Computed values

* KNa₂Tl (No. 225): DFT (r2SCAN) formation energy from the elements 0.0 eV per atom
* rock-salt lanthanum monoselenide (No. 225): DFT (PBE) formation energy from the elements -2.0 eV per atom; vs lab value: formation enthalpy = -405 kJ/mol (cubic, 298 K)